{"formula": "low-density amorphous InGaZnO4 (5.53 g/cm³)", "case": "O atom (bonded to 1 In and 3 Zn; 3.54 Å from the defect) at interstitial H (charge +1; as a hydroxyl; nearest metals In at 2.6 Å, In at 2.7 Å, Zn at 2.8 Å, Zn at 3.0 Å and In at 3.1 Å)", "xc": "r²SCAN", "remark": "such values missed their lab check; a learned potential made the glass", "quadrupole coupling C_Q of ¹⁷O [MHz]": -1.68, "field-gradient asymmetry η": 0.31}